Calculated properties

band alignment (HSE06, as a correction to r²SCAN+rVV10) predicts that the Cs4AuI3(110) surface (P4/mmm) (against: Si) has a barrier for electrons from silicon by HSE06 of 2.74 eV, a barrier for holes from silicon by HSE06 of -0.61 eV and a limiting barrier from silicon by HSE06 of -0.61 eV.

band alignment (HSE06, as a correction to r²SCAN) gives the La4Nd2O9(0001) surface (P-3m1) (against: Si) (remark: about 0.4 eV more on a face of like energy; 4f levels left out) a barrier for electrons from silicon by HSE06 of 3.24 eV.